DFT results

formula; symmetry; system; method; remark; result
gaseous AlI3⁺; -; doublet, cation of: aluminium triiodide; ωB97X-D3(BJ); -; zero point energy (ZPE) 0.081 eV
gaseous InCl(OH); -; name: chloro(hydroxo)indium; ωB97M-V//ωB97X-D3(BJ); -; "In 5s character of the vertically ionized orbital 44 %; Cl 3p character of the vertically ionized orbital 17 %; O 2p character of the vertically ionized orbital 17 %; In 5p character of the vertically ionized orbital 15 %; fraction of the vertically ionized orbital outside the occupied free-atom shells 6 %; r_rms (ionized orbital, vertical ionization) 1.9 Å"
amorphous ZrF4 model; -; reaction Zr(CH3)* + F* + Al(CH3)3(g) → Zr(CH3)2* + AlF(CH3)2(g) at a top Zr atom (originally bonded to 6 F), 1.39 nm² supercell; r2SCAN+rVV10; "not checked against measurements; one site of one small amorphous model"; reaction energy for uptake of the ligand 0.27 eV
bare (100)-oriented silicon surface with asymmetric dimers in a primitive (2×2) pattern; -; "Si atom (in C3H9Si; bonded to 3 C, and to Si of the surface) of the adsorbed product of the step SiMe3Cl → SiMe3* + Cl*, adsorption density 0.85 nm⁻²"; HSE06 ΔSCF on r2SCAN+rVV10 geometries; "its lab check passed, but had no case like this; the product may have lower forms"; "Si 2p3/2 XPS peak position on a binding-energy scale zeroed at the adsorbate-free surface's vacuum level and calibrated with one measured line 104.83 eV; Si 2p3/2 chemical shift referenced to the substrate's own Si 2p3/2 line 0.54 eV"
gaseous TeCl(NCO); -; name: chloro(isocyanato)tellurium; binary-encounter-Bethe (BEB) theory on Hartree-Fock orbitals with an ωB97M-V threshold; not checked against measurements; "total ionization cross section at an incident electron energy of 10 eV 0.290 Å²; total ionization cross section at an incident electron energy of 12 eV 0.761 Å²; total ionization cross section at an incident electron energy of 15 eV 1.89 Å²; total ionization cross section at an incident electron energy of 20 eV 4.26 Å²; total ionization cross section at an incident electron energy of 30 eV 7.78 Å²; total ionization cross section at an incident electron energy of 50 eV 10.7 Å²"
O⁻ formation from gaseous WOCl4(AsH3) by electron-induced ion-pair dissociation, leaving WCl4(AsH3)⁺; -; -; r2SCAN-D4//ωB97X-D3(BJ); not checked against measurements; thermodynamic threshold energy at 0 K 12.15 eV
CaF2; Fm-3m; interstitial P; r²SCAN; this charge state isn't settled; "minimum P–F interatomic distance in charge state +5 1.60 Å; minimum P–F interatomic distance in charge state +3 1.66 Å; minimum P–F interatomic distance in charge state +2 1.86 Å; minimum P–F interatomic distance in charge state +1 1.98 Å; minimum P–F interatomic distance in charge state 0 1.91 Å; minimum P–F interatomic distance in charge state -1 1.86 Å"
amorphous SiO2 with 4.1 OH per nm²; -; reaction OH* + aniline → NHPh* + H2O, 1.45 nm² cell, gas at 10 Pa; transition-state theory on optB88-vdW//r2SCAN+rVV10; "r2SCAN+rVV10 missed its lab check on sticking probabilities; one patch of a glass that a learned potential made; the slab has a lower form"; "log10 of the net turnover frequency in s⁻¹ at 150 °C, neglecting competing reactions -9.6; log10 of the net turnover frequency in s⁻¹ at 250 °C, neglecting competing reactions -6.9; log10 of the net turnover frequency in s⁻¹ at 350 °C, neglecting competing reactions -6.0; log10 of the net turnover frequency in s⁻¹ at 450 °C, neglecting competing reactions -5.3"
initially unpassivated copper (111) surface with nitrogen adsorbed to an areal density of 6.1 atoms/nm²; -; 0.66 nm² supercell; r2SCAN+rVV10; "a rebuilt layer, which a real surface needn't reach; this method missed its lab check on level shifts"; "surface work function 4.90 eV; ΔΦ relative to the unmodified surface -0.05 eV"
CNH adsorbed on the Si/Ti termination of Ti5Si3(0001); -; -; rev-vdW-DF2; the program warned about an electronic state; "q_ads (Bader) -1.41 e; ΔΦ upon adsorption (1 adsorbate per 1.44 nm²) -0.17 eV; maximum harmonic vibrational wavenumber of the adsorbate 3347 cm-1"
Ti(C6H6) on Si-precovered (17.6 nm⁻²), Si-terminated C54-TiSi2(111); -; supercell area of 1.82 nm²; rev-vdW-DF2; "the surface itself rearranges; the layer rearranges into a lower form than its reference; an adsorbed state may be short-lived; the layer is metastable"; "q_ads (Bader) 1.03 e; work function shift upon adsorption -0.82 eV; maximum harmonic vibrational wavenumber of the adsorbate 3119 cm-1"
ScCd3; P63/mmc; r2SCAN lattice parameters and atomic positions; LAK; -; "ρλ along the a axis at constant λ 15.4 ×10⁻¹⁶ Ω m²; ρ₀λ product along c (constant mean free path approximation) 13.2 ×10⁻¹⁶ Ω m²; ratio λ/⟨σ⟩ of mean free path to direction-averaged conductivity (constant λ) 14.6 ×10⁻¹⁶ Ω m²"
bare (100)-oriented germanium surface with asymmetric dimers in a primitive (2×2) pattern; -; "Si atom (in H8NSi3; bonded to 2 H and N, and to Ge of the surface) of reacted trisilylamine (split into H8NSi3 (on Ge) and H (on Ge)), adsorption density 0.78 nm⁻²"; PBEsol ΔSCF on r2SCAN+rVV10 geometries; "not checked against measurements; other products may be lower"; Si 2p3/2 XPS chemical shift vs. the Si atom bonded to 3 H and N in the free SiH3(NSi2H6) molecule -1.58 eV
O–Pd pair (neutral atoms, isolated); -; lowest electronic state found, relative to the separated-atom limit; scalar-relativistic LDA; not checked against measurements; "pair interaction energy at an interatomic distance of 0.2 Å 6985.6 eV; pair interaction energy at an interatomic distance of 0.25 Å 4340.4 eV; pair interaction energy at an interatomic distance of 0.3 Å 2824.7 eV; pair interaction energy at an interatomic distance of 0.35 Å 1924.8 eV; pair interaction energy at an interatomic distance of 0.4 Å 1366.8 eV; pair interaction energy at an interatomic distance of 0.45 Å 998.9 eV"
amorphous-phase Al2SiO5; -; one H2O molecule; r2SCAN+rVV10; "not checked against measurements; a learned potential made the glass; for the intact gas, which may also react with the glass; in some cells a lower path may be missing, or one of the path's saddles is unconfirmed, so the barrier may be too low"; "activation energy for permeation, from the gas phase to the top of the easiest path through the glass (median of 5 cells) 0.81 eV; gas permeation activation barrier with zero-point vibrational energy (free gas to the highest point on the easiest path through the amorphous matrix, median for 5 cells) 0.93 eV; 5-cell median of the bottleneck energy on the easiest diffusion path through the glass, relative to the most stable site 2.09 eV; zero-point-corrected migration barrier (maximum along the most favorable pathway through the glass, referenced to the deepest site, median of 5 simulation cells) 2.09 eV"
Zr5Sn3B; P63/mcm; r2SCAN structure; LAK; -; "ρλ along the a axis at constant λ 46.8 ×10⁻¹⁶ Ω m²; ρ₀λ product along c (constant mean free path approximation) 12.2 ×10⁻¹⁶ Ω m²; ratio λ/⟨σ⟩ of mean free path to direction-averaged conductivity (constant λ) 24.1 ×10⁻¹⁶ Ω m²"
the reaction WHCl5* → WCl5* + H* on W(110); -; -; harmonic transition-state theory on r2SCAN+rVV10//rev-vdW-DF2; "the same calculation in rev-vdW-DF2 missed its lab check on barriers; a pose with a barely broken bond is lower; the saddle is mainly another motion than the bond's breaking"; "log10 of the rate constant of the forward reaction in s⁻¹ at 200 °C 11.7; log10 of the rate constant of the forward reaction in s⁻¹ at 300 °C 11.9; log10 of the rate constant of the forward reaction in s⁻¹ at 400 °C 12.1"
α-SnO; P4/nmm; Mo on Sn's site, with the pure elements as reservoirs; rev-vdW-DF2 with HSE06 band edges; "an unsure finite-size correction; not checked against measurements"; "formation energy (E_F = E_g/2) 2.45 eV; equilibrium charge state for a mid-gap Fermi level 1 e"
NbRh; Pmma; -; HSE06; "not checked against measurements; the lattice has imaginary phonons at 295 K in one or more functionals"; "specific Sharvin conductance, (001) plane 0.872 ×10¹⁵ S/m²; specific Sharvin conductance, (100) plane 0.653 ×10¹⁵ S/m²; specific Sharvin conductance, (010) plane 0.948 ×10¹⁵ S/m²; specific Sharvin conductance, (110) plane 0.954 ×10¹⁵ S/m²; specific Sharvin conductance, (101) plane 0.859 ×10¹⁵ S/m²; specific Sharvin conductance, (011) plane 1.00 ×10¹⁵ S/m²"
Al(C2H5)3Cl + TiCl3 → Al(C2H5)2Cl + Ti(C2H5)Cl3 reaction with all species adsorbed on Al-terminated Al3Ti(110); -; -; r2SCAN+rVV10//rev-vdW-DF2; "the same calculation in rev-vdW-DF2 missed its lab check; may include the slab's own magnetism"; E_TS − E_IS, with the reactants adsorbed separately as the initial state 0.42 eV
gaseous GeMeF3; -; name: trifluoro(methyl)germane; ωB97X-D3(BJ); -; "zero point energy (ZPE) 1.205 eV; harmonic frequency of the softest vibrational mode 87 cm-1; highest vibrational frequency in the harmonic approximation 3190 cm-1"
an isolated pair of neutral Ti and Pb atoms; -; lowest electronic state found, relative to the separate atoms; scalar-relativistic LDA; "not checked against measurements; lacks spin-orbit coupling, which matters here"; "pair interaction energy at an interatomic distance of 1.6 Å 14.67 eV; pair interaction energy at an interatomic distance of 1.8 Å 4.952 eV; pair interaction energy at an interatomic distance of 2 Å 0.393 eV; pair interaction energy at an interatomic distance of 2.2 Å -1.685 eV; pair interaction energy at an interatomic distance of 2.4 Å -2.522 eV"
gas-phase dissociative ionization e⁻ + RhCp2 → RhCp + Cp⁺ + 2 e⁻; -; -; B2GP-PLYP-D3(BJ)//ωB97X-D3(BJ); not checked against measurements; thermodynamic threshold energy at 0 K 12.32 eV
AlN(0001), with NH2 on three in four of the top Al atoms and NH3 on the rest; -; "surface N atom (bonded to 3 H and Al; donating 2 H bonds to F, donating 2 H bonds to N; level with the adsorbate-free surface's top heavy atom) beside reacted hexafluorobutadiene (split into C4HF5 (with H from the slab, on N) and F (with no bond to the surface)), coverage 1.00 per nm²"; HSE06 ΔSCF on r2SCAN+rVV10 geometries; "its lab check passed, but had no case like this; the slab has an unscreened polarization field; the slab's own field lowers the top's lines by roughly 0.55 eV against the substrate's; other products may be lower"; "N 1s XPS peak position on a binding-energy scale zeroed at the adsorbate-free surface's vacuum level and calibrated with one measured line 402.51 eV; N 1s chemical shift referenced to the substrate's own N 1s line 1.75 eV"
amorphous oxide of In and Zn in the atomic ratio 1:5; -; "In atom (bonded to 5 O; to 6 O without the defect; 3.20 Å from the defect) at interstitial H (charge -1; as H on metal; nearest metals Zn at 1.7 Å, Zn at 1.9 Å, In at 2.5 Å, Zn at 2.6 Å and Zn at 2.7 Å)"; r²SCAN; "such values missed their lab check, which had only other elements; a learned potential made the glass; usually not the lowest form at this charge"; "¹¹⁵In quadrupole coupling C_Q (eQV_zz/h) 135 MHz; EFG tensor asymmetry 0.21"
formation of the neutral complex [Mg(C6H4O2)(H2O)4] from [Mg(H2O)6]²⁺ and C6H4O2²⁻ with release of 2 H2O in aqueous solution; -; ligand, in any protonation state: catecholate; LC-ωPBE-D3(BJ)/SMD//B3LYP-D4 with no outer waters; "the same calculation in ωB97M-V/SMD missed its lab check; the method's mean absolute error on like measurements is 8.8 log units"; log10 of the complex formation constant at 25 °C 20.7
HfZrO4 (hafnium zirconate); Pc; missing O atom, O site, CN = 2 Hf + 2 Zr, ⟨d⟩ = 2.19 Å, M = 0 μB (q = 0) and 1 μB (q = -1), metastable geometry for q = 0; DD-r2SCAN + one-dimensional multiphonon theory with HSE06 coupling; "from an extrapolated curve; near or past the s-wave limit, so it only shows fast capture; such values missed their lab check badly, and real capture can be far faster"; direct non-radiative multiphonon capture cross-section for electrons at 300 K, defect initially in charge state 0 3.8e-14 cm²
gas-phase dissociative ionization e⁻ + nPrSH → CH2CH2SH⁺ (rearranged) + CH3 + 2 e⁻; -; parent molecule: 1-propanethiol; CCSD(T)//ωB97X-D3(BJ); not checked against measurements; thermodynamic threshold energy at 0 K 10.45 eV
gas-phase electron-impact dissociative ionization e + Pt(CO)3 → Pt(CO)2⁺ + CO + 2e; -; -; ωB97M-V//ωB97X-D3(BJ); "not checked against measurements; far from the other functionals"; thermodynamic threshold energy at 0 K 9.62 eV
pristine wurtzite ZnO(10-10); -; etch step CH2F2(g) → CH2F (on 1 O and 1 Zn) + F (on 1 Zn) (CH2F2 breaking its C-F bond), cell area 1.34 nm²; HSE06-D3(BJ)//r2SCAN+rVV10; not checked against measurements; "adsorption energy of the pre-reaction complex (negative if exothermic) -0.56 eV; ΔE (separated reactants → product) -1.48 eV"
a free-standing (0001) film of 6 cation layers cut from wurtzite (P63mc) GaN; -; bare; PBEsol on r2SCAN+rVV10 geometries; "not checked against measurements; unsure, as the film's gap is nearly or fully closed in r2SCAN+rVV10"; ΔE_vac (P+ surface minus P− surface) -2.33 eV
GaN in the flat-layer P6_3/mmc-type hexagonal structure (planarity imposed), 4.17% of cation sites occupied by La; -; fully relaxed, single Ga46La2N48 SQS; r2SCAN+rVV10; not checked against measurements; "a-axis lattice constant 3.339 Å; lattice parameter c 4.762 Å"